[SevenNet-0 (machine-learned potential)] NiBi2 in C2/m (remark: without LO-TO splitting): ω_max(Γ) = 178 1/cm
[DFT-PBE] CuNaCl₂ in No. 156 (remark: without LO-TO splitting): ω_max(Γ) = 222 1/cm
[DFT-PBEsol] RuWO₄ in No. 65 (remark: without LO-TO splitting): ω_max(Γ) = 775 1/cm
[PET-OMAD-S (machine-learned potential)] Bi₂Sb₂S₃Te₃ in No. 8 (remark: without LO-TO splitting): ω_max(Γ) = 238 1/cm